Calculated properties

* V2AuSn in I4/mmm: r²SCAN mean imaginary part of the interband dielectric function from 800 to 2500 nm 19
* Ta3Mo2Rh in Cmmm: r²SCAN mean imaginary part of the interband dielectric function from 800 to 2500 nm 45
* La2MgNi3As4 in P-4m2: r²SCAN mean imaginary part of the interband dielectric function from 800 to 2500 nm 22
* Pd12GaBi3 in P4/mmm: r²SCAN mean imaginary part of the interband dielectric function from 800 to 2500 nm 35